{"formula": "non-crystalline In–Ga–Zn oxide with [In]:[Ga]:[Zn] = 2:1:2", "case": "In atom (neighbours O at 2.05, 2.08, 2.09 and 2.09 Å; nearest metal Zn at 3.15 Å; 4.49 Å from the defect) at an O vacancy with one H 3.6 Å away (charge 0; as H on metal; the missing O was bonded to 1 In, 1 Ga and 1 Zn; the metals nearest to the vacant site are In at 1.9 Å, In at 2.0 Å, In at 2.1 Å, In at 3.3 Å and In at 3.8 Å)", "xc": "r²SCAN", "remark": "not checked against measurements; a learned potential made the glass; this method's Ga and In couplings were 30 to 70% too small in two measured radicals; the isotropic part lacks core polarization; this form is never the stable one in HSE06", "A_iso(¹¹⁵In) [MHz]": 125, "¹¹⁵In hyperfine interaction along the principal axis of weakest coupling [MHz]": 122, "¹¹⁵In A-tensor principal value (middle by absolute value) [MHz]": 123, "strongest principal hyperfine coupling to the indium-115 nucleus [MHz]": 131}
{"formula": "step in which adsorbed CCHCHCHCC and adsorbed O react to give adsorbed CCCHCHCC and adsorbed OH on Ir(100)", "xc": "harmonic transition-state theory on optB88-vdW//rev-vdW-DF2", "remark": "the same calculation in rev-vdW-DF2 missed its lab check on barriers", "log10 of the forward rate constant in s⁻¹ at 200 °C, per site at unit coverages": -1.8, "log10 of the forward rate constant in s⁻¹ at 300 °C, per site at unit coverages": 0.9, "log10 of the forward rate constant in s⁻¹ at 400 °C, per site at unit coverages": 2.9, "log10 of the reverse rate coefficient in s⁻¹ per surface site at 300 °C, for unit coverages of the reacting species": -2.1}
{"formula": "non-crystalline In–Ga–Zn oxide with [In]:[Ga]:[Zn] = 5:1:6", "case": "Zn atom (bonded to 4 O; 3.88 Å from the defect) at an O vacancy (charge 0; the missing O was bonded to 2 In and 2 Zn; nearest metals In at 1.7 Å, Zn at 1.7 Å, In at 2.4 Å, Zn at 2.7 Å and Zn at 3.1 Å)", "xc": "r²SCAN", "remark": "such values missed their lab check; a learned potential made the glass", "⁶⁷Zn quadrupole coupling C_Q (eQV_zz/h) [MHz]": 7.5, "asymmetry ηQ of the quadrupole coupling tensor": 0.58}
{"formula": "the reaction RhCl(PF3)2* → Rh(PF3)2* + Cl* on Rh(111) precovered with 15.9 Zn per nm²", "case": "1.57 nm² cell", "xc": "RPBE//rev-vdW-DF2", "remark": "it may split as it lands", "barrier height from the adsorbed reactant to the transition state [eV]": 0.06}
{"formula": "O diffusion along the coincidence interface of Ir(111) with bcc Ta(110)", "case": "matched at 6:5 surface cells, rotated by 19.5°, Ta strained by 0.8% and -1.3%", "xc": "GGA-PBEsol", "remark": "the same calculation in r2SCAN missed its lab check; an idealized interface; the defect probably lies lower away from the interface", "energy of O in the interstitial position above its ground-state configuration there [eV]": 0.00}
{"formula": "Zn2SnO4 (P4122) with W on 25% of the Sn sites (3.1×10²¹ cm⁻³)", "case": "periodic array of neutral dopants, at the undoped r2SCAN lattice, no spin-orbit coupling", "xc": "LAK on r2SCAN geometries", "remark": "not checked against measurements; dopant states pin the Fermi level, so the carrier count is an estimate", "majority-channel W d-level centroid in the conduction band, E − E_VBM [eV]": 3.75, "E_min(W d, majority spin, CB) − E_VBM [eV]": 3.49, "top of the tungsten d level, majority spin, in the conduction band, above the valence band edge [eV]": 3.99, "occupation of the W d level in the conduction band in the majority-spin channel [%]": 0.0, "PDOS weight on W of the majority-spin W-d conduction-band level [%]": 72}
{"formula": "BN", "sg": "F-43m", "case": "Mg in an interstitial position, charge +2", "xc": "r2SCAN + T-matrix", "remark": "not checked against measurements; the defect's scattering is probably a little low; a charged defect's resonance can depend on the cell's size", "lowest resonance frequency in phonon scattering from the phase shifts, including broad resonances [THz]": 9.3}
{"formula": "wurtzite GaN", "case": "As substituting for N adjacent to Li substituting for Ga, in its lowest form at each charge", "xc": "HSEsol", "remark": "not checked against measurements", "(1-/2-) defect level above the top of the valence band [eV]": 2.19, "dε(-1/-2)/dP, referenced to the VBM [meV/GPa]": 14, "pressure coefficient of the (-1/-2) transition level relative to the conduction band, as depth below the CBM [meV/GPa]": 22}
{"formula": "OH/H-terminated Si(100)-(2×1) (one of each per dimer, all OH on the same side of the dimer row)", "case": "F atom (in a molecule with no bond to the surface; bonded to H; accepting an H bond from O, donating an H bond to O) of intact adsorbed HF, coverage 0.85 per nm²", "xc": "r2SCAN ΔSCF on r2SCAN+rVV10 geometries", "remark": "the surface is metastable, as it has a lower form", "EB(F 1s) (adsorbate-free surface E_vac = 0, calibrated to one experimental line) [eV]": 690.91}
{"formula": "alpha-Al2O3", "case": "Ca substituting for Al adjacent to Hf substituting for Al, charge -1, spin 1/2, about C3 symmetry, nucleus: O with 4 Al at 1.86 to 1.98 Å, 3.41 Å from the atom with the most spin, mean of 3 alike", "xc": "HSE06", "a_iso(¹⁷O) [MHz]": -8.65, "¹⁷O anisotropic hfi parameter (A∥ − a)/2 [MHz]": -0.91, "¹⁷O quadrupolar coupling constant CQ [MHz]": 2.26, "asymmetry of the EFG tensor": 0.41, "Voronoi spin population of the atom [electrons]": 0.016, "atomic s spin population ρs (PAW sphere) [electrons]": 0.001}
{"formula": "β-Ga2O3", "sg": "C2/m", "case": "Li on Ga's site, charge -1, spin 1/2, on the Ga site with 4 O at a mean 1.84 Å, about Cs symmetry, nucleus: Ga with 6 O at 1.93 to 2.10 Å, 2.01 Å from the atom with the most spin, mean of 2 alike", "xc": "r2SCAN on HSE06 geometries", "remark": "the isotropic part lacks core polarization; in a test radical the isotropic part was over 25% off the all-electron value", "⁶⁹Ga isotropic hyperfine coupling [MHz]": -68.3, "axial hyperfine coupling constant b of ⁶⁹Ga (with A∥ = a + 2b) [MHz]": -1.11}
{"formula": "wurtzite AlN", "sg": "P63mc", "case": "Ca on Al's site next to a vacancy of Al, net spin 2 μB at charge +2 and 1 μB at charge +1", "xc": "r²SCAN", "remark": "the same atoms are lower as another defect; this method missed its lab check", "(2+/1+) defect level above the top of the valence band [eV]": 0.13, "(2+/1+) defect level below the bottom of the conduction band [eV]": 4.78}
{"formula": "antipolar orthorhombic (Pbca) Hf0.5Zr0.5O2 with Ba on 6.25% of the cation sites and W on 6.25% of the cation sites", "case": "stress-free, one quasi-random Hf14Zr14Ba2W2O64 cell", "xc": "r2SCAN+rVV10", "Ba effective coordination number": 7.1, "mean bond length at Ba sites [Å]": 2.504, "Hf effective coordination number": 6.6, "mean bond length at Hf sites [Å]": 2.135, "Zr effective coordination number": 6.6, "mean bond length at Zr sites [Å]": 2.148}
{"formula": "a-SiO2 surface at a coverage of 4.1 OH/nm²", "case": "band of the bend of OH bonded to Si (mixed with the torsion of OH bonded to Si; symmetric N-C stretch of CH3 bonded to N; the 3rd highest in wavenumber of 3 such; one mode per cell) at the reacting site after the step O-H* + SiMe2(NMe2)2 → O-SiMe(NMe2)2* + CH4, 1.5 nm² cell", "xc": "r2SCAN+rVV10", "remark": "not checked against measurements; one small patch, and a learned potential made the glass; the product may have lower forms", "out-of-plane IR intensity per cell [km/mol]": 4.6}
{"formula": "tetragonal GeO2", "case": "Ar in an interstitial position", "xc": "HSE06", "remark": "the carriers may be the host's own; a lower state may be missing; the guest may have taken a host atom's site; this method missed its lab check", "most positive stable charge state [e]": 2}
{"formula": "WC", "sg": "P-6m2", "case": "N in an interstitial position, N takes a site of C and pushes that atom out, under 1 bar each of NH3 and H2, if no compound forms", "xc": "PBEsol on rescaled r2SCAN geometries", "remark": "not checked against measurements", "log₁₀ solubility of N (N/host atomic ratio) at 100 °C": -62.5, "log₁₀ solubility of N (N/host atomic ratio) at 400 °C": -34.3, "log₁₀ solubility of N (N/host atomic ratio) at 800 °C": -21.1}